rVV10 gives Se<sub>2</sub>S in C2 (+1% (010) biaxial strain, out-of-plane dimension fixed) (remark: doubtful: it relaxed to a cell whose proportions differ from the given one's by over 8%; without LO-TO splitting) a highest optical phonon frequency at Γ of 284 cm^-1. PBEsol gives the ruthenium germanide RuGe in Pm-3m a bulk modulus B of 236 GPa. MACE-MPA-0 (machine-learned potential) gives the barium silver phosphide BaAg<sub>2</sub>P<sub>2</sub> in I4/mmm an elastic constant C<sub>44</sub> of 38.22 GPa, a Poisson's ratio (Voigt–Reuss–Hill average) of 0.272, a longitudinal wave speed c<sub>L</sub> in a polycrystal of 4.205 km s⁻¹, a transverse elastic wave velocity in the polycrystal of 2.354 km s⁻¹ and a Debye characteristic temperature from elastic data of 281.8 K. PET-OMat-S (machine-learned potential) predicts that the tungsten molybdenum vanadium carbide WMoVC<sub>3</sub> in P-6 has a lowest optical-branch frequency at the BZ center (negative for an imaginary mode) of 206.6 cm^-1. r2SCAN gives Ti6GaSi in P-6m2 a ΔH<sub>f</sub> of -0.43 eV per atom. PBEsol predicts that the calcium lead chloride CaPbCl<sub>4</sub> in P4/mmm has a hole effective mass m<sub>h</sub>* harmonically averaged over directions of 1.134 m_e, a shear modulus (VRH average) of 12.99 GPa, an E<sub>VRH</sub> of 35.43 GPa, an elastic constant C<sub>11</sub> of 59.77 GPa and an elastic constant C<sub>12</sub> of 44.16 GPa. HSE06 gives Pb3MgSe2Te2 in R3m (on the lattice of Pb3CdSe2Te2) a theoretical lowest direct band-gap energy E<sub>dir</sub> of 1.094 eV. MACE-MPA-0 (machine-learned potential) predicts that the titanium tungsten silicide TiW<sub>5</sub>Si<sub>4</sub> in P4/mmm has an elastic constant C<sub>44</sub> of 53.49 GPa, a Poisson's ratio (Voigt–Reuss–Hill average) of 0.360, a longitudinal wave speed c<sub>L</sub> in a polycrystal of 5.479 km s⁻¹, a transverse elastic wave velocity in the polycrystal of 2.565 km s⁻¹ and a Debye characteristic temperature from elastic data of 352.3 K.